CrTiNbN3 in #164, +3.6% uniaxial strain along [0001] by WC → net magnetization 0.36 μB/atom
Ca2SbI in P3m1 by PET-OMat-S (machine-learned potential) → lowest zone-centre optic mode frequency (negative when imaginary) 44.53 cm^-1
Sn2Si4C3Ge3 in P3m1 by LDA → atomic volume 16.6 Å3/atom
Hf2Zr2S3Se5 in #156, +1% biaxial strain in the (0001) plane by HSE06@PBE → calculated minimum direct band gap 1.981 eV